Calculated properties

[PBEsol] LaAu4Sn in No. 216: energy of formation = -0.48 eV per atom
[r2SCAN] Mg6Pd8SbAs in No. 10: energy of formation = -0.66 eV per atom
[PBEsol] CeNiAlSn3 in No. 63: energy of formation = -0.43 eV per atom
[WC] Cu2FeAlO4 in No. 164 (remark: doubtful: it includes the strain energy of another functional's geometry): energy of formation = -1.57 eV per atom
[AM05] Hf6Ga2C in P4/mmm (remark: doubtful: it includes the strain energy of another functional's geometry): energy of formation = -0.42 eV per atom
[SCAN] NaBrF in I4/mmm (remark: doubtful: it includes the strain energy of another functional's geometry): energy of formation = -1.91 eV per atom
[LDA] Sc3Ga in No. 139 (remark: doubtful: it includes the strain energy of another functional's geometry): energy of formation = -0.29 eV per atom
[LDA] CdHg2ZnTe4 in P-4m2 (remark: doubtful: it includes the strain energy of another functional's geometry): energy of formation = -0.23 eV per atom
[PBEsol] CeBiO2Te in No. 11: energy of formation = -1.87 eV per atom
[SCAN] TaPd in No. 166: energy of formation = -0.14 eV per atom
[r2SCAN+rVV10] ScCoGa5 in No. 123: energy of formation = -0.46 eV per atom
[PBEsol] Sc4N2Se3 in C2/m: energy of formation = -1.80 eV per atom